| Crystal | Case | Functional | Remark | Defect transition level (+2/+1) above EV of In₀.₅Ga₀.₅As [eV] |
|---|---|---|---|---|
| As on Al's site near the interface of Al2O3 on cation-terminated In0.5Ga0.5As(001) | 2.1 Å into the amorphous Al2O3 from interface 1, the upper cation-terminated (001) face of In0.5Ga0.5As against Al2O3, at a site bonded to 6 O | r2SCAN | one site in one model; one charge is only metastable; the same calculation in HSE06 missed its lab check | 0.33 |